Simulation summary

r2SCAN ΔSCF on r2SCAN+rVV10 geometries gives a Se atom (bonded to 2 H, and to Al of the surface) of intact adsorbed H2Se on Al2O3(0001) (α phase, clean surface) (at a coverage of 0.73/nm²) (remark: not checked against measurements; at best metastable, as a reacted form is lower) a Se 3d5/2 BE shift from Se with 2 bonded H neighbors in H2Se vapor of -0.41 eV, an initial-state part of BE(Se 3d5/2) − BE(3d5/2 of Se bonded to 2 H in H2Se gas) of 1.05 eV and a screening contribution to the Se 3d5/2 binding energy shift with respect to Se bound to 2 H atoms in gaseous H2Se of -1.46 eV.
PBEsol ΔSCF on r2SCAN+rVV10 geometries gives a Se atom (in HSe; bonded to H, and to 2 Zr of the surface) of reacted H2Se (split into HSe (on Zr) and H (on O)) on clean (-111) face of ZrO2 in the monoclinic phase (at a coverage of 0.75/nm²) (remark: not checked against measurements; other products may be lower) a Se 3d5/2 BE shift from Se with 2 bonded H neighbors in H2Se vapor of -3.11 eV.